DFT results

Compound  Symmetry  Case  Theory  Density of states within about 0.2 eV of the Fermi level [states/eV per atom]
WRu5Al4  P4/mmm, No. 123  -  WC  0.702
YCu3P  I4mm  on the lattice of YRh3P  mBEEF  0.341